First-principles data

| Crystal | Symmetry | Theory | Remark | Magnetization M [μB per atom] |
|---|---|---|---|---|
| Bi2MnGaO6 | Pc | r2SCAN+U+rVV10 | the magnetic order is undecided | 0.4 |